Computed values

According to DFT-r2SCAN, LiLa$_{2}$Ge$_{4}$Si$_{2}$ [#65] has an average partial charge on lithium by Bader partitioning of 0.82 e, an average partial charge on lanthanum by Bader partitioning of 1.46 e, an average partial charge on germanium by Bader partitioning of -0.48 e and an average partial charge on silicon by Bader partitioning of -0.91 e.

According to DFT-r2SCAN, Sc$_{11}$Fe$_{4}$In$_{9}$ [#65] has an average partial charge on scandium by Bader partitioning of 1.38 e, an average partial charge on iron by Bader partitioning of -1.28 e and an average partial charge on indium by Bader partitioning of -1.12 e.

At the r2SCAN+rVV10 level, BaSrSnSe$_{4}$ [#40] shows an average partial charge on barium by Bader partitioning of 1.46 e, an average partial charge on strontium by Bader partitioning of 1.55 e, an average partial charge on tin by Bader partitioning of 1.25 e and an average partial charge on selenium by Bader partitioning of -1.06 e.

According to DFT-r2SCAN, Ca$_{5}$Au$_{4}$Zn [#123] has an average partial charge on calcium by Bader partitioning of 1.37 e, an average partial charge on gold by Bader partitioning of -1.42 e and an average partial charge on zinc by Bader partitioning of -1.16 e.

According to r2SCAN+U, Cu$_{3}$MgCo$_{4}$O$_{12}$ [#204] has an average partial charge on copper by Bader partitioning of 1.31 e, an average partial charge on magnesium by Bader partitioning of 1.80 e, an average partial charge on cobalt by Bader partitioning of 1.59 e and an average partial charge on oxygen by Bader partitioning of -1.01 e.

At the r2SCAN+U level, Ba3Cu2Al2F16 [P21] shows an average partial charge on barium by Bader partitioning of 1.77 e, an average partial charge on copper by Bader partitioning of 1.43 e, an average partial charge on aluminum by Bader partitioning of 2.63 e and an average partial charge on fluorine by Bader partitioning of -0.84 e.

According to DFT-r2SCAN, Mg8ZnGa2 [Immm] has an average partial charge on magnesium by Bader partitioning of 1.34 e, an average partial charge on zinc by Bader partitioning of -3.87 e and an average partial charge on gallium by Bader partitioning of -3.44 e.

According to DFT-r2SCAN, Ho$_{5}$Mg$_{24}$ [#217] has an average partial charge on holmium by Bader partitioning of 0.84 e.

According to DFT-r2SCAN, TaW$_{2}$Mo [#47] has an average partial charge on tantalum by Bader partitioning of 0.75 e, an average partial charge on tungsten by Bader partitioning of -0.29 e and an average partial charge on molybdenum by Bader partitioning of -0.16 e.

According to DFT-r2SCAN, Ag$_{5}$SeO$_{6}$ [#12] has an average partial charge on silver by Bader partitioning of 0.71 e, an average partial charge on selenium by Bader partitioning of 2.73 e and an average partial charge on oxygen by Bader partitioning of -1.04 e.

At the r2SCAN+U level, BaCu$_{2}$CdF$_{8}$ [#97] shows an average partial charge on barium by Bader partitioning of 1.74 e, an average partial charge on copper by Bader partitioning of 1.40 e, an average partial charge on cadmium by Bader partitioning of 1.56 e and an average partial charge on fluorine by Bader partitioning of -0.76 e.

According to r2SCAN+rVV10, AgInSn$_{2}$Se$_{6}$ [#15] has an average partial charge on silver by Bader partitioning of 0.36 e, an average partial charge on indium by Bader partitioning of 1.16 e, an average partial charge on tin by Bader partitioning of 1.26 e and an average partial charge on selenium by Bader partitioning of -0.67 e.

According to DFT-r2SCAN, PdAu$_{3}$Zn$_{2}$ [#12] has an average partial charge on palladium by Bader partitioning of -0.20 e, an average partial charge on gold by Bader partitioning of -0.34 e and an average partial charge on zinc by Bader partitioning of 0.62 e.

At the DFT-r2SCAN level, Rb$_{2}$YbP$_{2}$O$_{7}$ [#15] shows an average partial charge on rubidium by Bader partitioning of 0.87 e, an average partial charge on ytterbium by Bader partitioning of 1.71 e, an average partial charge on phosphorus by Bader partitioning of 3.85 e and an average partial charge on oxygen by Bader partitioning of -1.59 e.

According to DFT-r2SCAN, MnRh5Se8 [F-43m] has an average partial charge on manganese by Bader partitioning of 1.06 e, an average partial charge on rhodium by Bader partitioning of 0.33 e and an average partial charge on selenium by Bader partitioning of -0.34 e.

At the DFT-r2SCAN level, V$_{2}$Ni$_{6}$Ir [#12] shows an average partial charge on vanadium by Bader partitioning of 1.19 e, an average partial charge on nickel by Bader partitioning of -0.24 e and an average partial charge on iridium by Bader partitioning of -0.96 e.

At the r2SCAN+U level, LiMnVO$_{4}$ [#63] shows an average partial charge on lithium by Bader partitioning of 0.90 e, an average partial charge on manganese by Bader partitioning of 1.62 e, an average partial charge on vanadium by Bader partitioning of 2.26 e and an average partial charge on oxygen by Bader partitioning of -1.19 e.

According to DFT-r2SCAN, Ba4AgTi3O12 [Im-3m] has an average partial charge on silver by Bader partitioning of 1.35 e, an average partial charge on barium by Bader partitioning of 1.59 e, an average partial charge on titanium by Bader partitioning of 2.30 e and an average partial charge on oxygen by Bader partitioning of -1.22 e.

At the DFT-r2SCAN level, Gd(HF)(BF4)2F [P21/m] shows an average partial charge on gadolinium by Bader partitioning of 2.45 e, an average partial charge on boron by Bader partitioning of 2.53 e, an average partial charge on hydrogen by Bader partitioning of 0.77 e and an average partial charge on fluorine by Bader partitioning of -0.83 e.

At the r2SCAN+rVV10 level, AgAlTeS [#24] shows an average partial charge on silver by Bader partitioning of 0.31 e, an average partial charge on aluminum by Bader partitioning of 2.20 e, an average partial charge on tellurium by Bader partitioning of -1.10 e and an average partial charge on sulfur by Bader partitioning of -1.41 e.

At the r2SCAN+U level, CuMgF$_{4}$ [#140] shows an average partial charge on copper by Bader partitioning of 1.43 e, an average partial charge on magnesium by Bader partitioning of 1.82 e and an average partial charge on fluorine by Bader partitioning of -0.81 e.

At the DFT-r2SCAN level, Dy$_{2}$SiO$_{4}$Se [#57] shows an average partial charge on dysprosium by Bader partitioning of 2.17 e, an average partial charge on silicon by Bader partitioning of 3.30 e, an average partial charge on oxygen by Bader partitioning of -1.59 e and an average partial charge on selenium by Bader partitioning of -1.27 e.

According to DFT-r2SCAN, BaIr2Zn3 [Cmcm] has an average partial charge on barium by Bader partitioning of 1.26 e, an average partial charge on iridium by Bader partitioning of -0.99 e and an average partial charge on zinc by Bader partitioning of 0.24 e.

At the DFT-r2SCAN level, Pd$_{8}$AlP$_{2}$ [#12] shows an average partial charge on palladium by Bader partitioning of -0.23 e, an average partial charge on aluminum by Bader partitioning of 1.69 e and an average partial charge on phosphorus by Bader partitioning of 0.07 e.